| formula | symmetry | case | method | remark | displacement threshold energy E_d for creating a stable defect of any kind [eV] | displacement threshold T_d for generating any Frenkel pair [eV] |
|---|---|---|---|---|---|---|
| carbon | Fd3̄m | C knock-on, primary knock-on atom with 4 bonds to C, directed along [-1 -0.52 -0.09], 43° from head-on with a bonded neighbor, aimed 0.8 Å wide of the C atom 2.4 Å ahead, 184-atom system at 0 K | r2SCAN molecular dynamics | not checked against measurements | 37.4 | 41.0 |
| silicon carbide | F4̄3m | C knock-on, struck atom coordinated to 4 Si, 184 atoms per cell, 0 K, momentum transfer along [0.75 0.4 1], 54° off the direction to a bonded atom, C lying 2.9 Å downrange at a lateral offset of 1.0 Å | r2SCAN molecular dynamics | not checked against measurements | 26.0 | 26.0 |